DFT results

MoRuGe (space group Pnma, #62), spin polarization neglected / r²SCAN / cell volume per atom: 14.7 Å³ per atom
PtHf2Se6 (space group P-3m1) / r²SCAN+D4 / cell volume per atom: 24.5 Å³ per atom